DFT results

According to r2SCAN+rVV10, Mn2Te2Se (space group P-3m1) has a mean atomic volume of 24 Å³ per atom.

According to r2SCAN, the (010) surface of Co2Rh (space group Pnma) has an electron work function of 4.8 eV.

According to the RPA on a reaction (on r2SCAN's orbitals, with some energies from r2SCAN+U), nickel phosphate (space group R-3m) (reaction: cathode_Li) (remark: from its rivals) has a RPA average voltage vs. Li down to 1.5 V of 2.94 V.

At the r2SCAN level, K2SrTc2O5F2 (space group I4/mmm) shows a bulk modulus B of 101 GPa.

At the r2SCAN level, a (301) slab of Mn2LaB6 (space group Immm) shows a surface formation energy of 2.2 J m⁻².

According to r2SCAN+U linear response, Monte Carlo, CoNiLa2O6 (space group P21/c) (transition: Curie) has a Curie temperature from linear-response exchange parameters of 416 K.

According to r2SCAN, Cu2Li2O3 (space group Ama2) has a formation energy from the elements of -1.3 eV atom⁻¹.

At the r2SCAN+U level, VCuO3 (space group Im-3) shows a mean atomic volume of 10 Å³ per atom.

At the r2SCAN level, a (110) slab of rubidium borohydride (space group P42/nmc) shows a surface formation energy of 0.1 J m⁻².

At the HSE06 with spin-orbit coupling level, YPdAs (space group Pnma) shows an E_inv (HSE06, negative for inverted bands) of -0.78 eV.

According to r2SCAN, OsW (space group Pm-3m) has a mean atomic volume of 15 Å³ per atom.

At the r2SCAN level, Nb2La3Ge2 (space group P4/nmm) shows a mass density of 6.73 g/cm³, a formation energy with respect to competing phases of 91 meV atom⁻¹, a cohesion energy of 5.19 eV atom⁻¹ and a DOS at EF of 0.55 per eV per atom.